First-principles data

clean Mo(110) surface, full inhibitor layer of 1-hexene (bound by BuCHCH2 → BuCHCH2*), 1.54 nm² supercell, coverage of 3.3 molecules/nm² / r2SCAN+rVV10 (remark: another form of the layer is likelier) / average C-Mo distance in the surface bonds: 2.35 Å / mean Q_Bader of a molecule's largest adsorbed fragment: -0.81 e / change in cell dipole moment relative to the uninhibited surface, positive with the positive end outward: 1.31 e Å